First-principles data

| crystal | space group | theory | mean hole mass within the layers in HSE06 [mₑ] |
|---|---|---|---|
| BiSbSe3 | Pnma | DFT-HSE06 | 1.11 |
| SbAsSe3 | Pnma | DFT-HSE06 | 0.52 |
| AsS10Ta2 | No. 18 | DFT-HSE06 | 2.08 |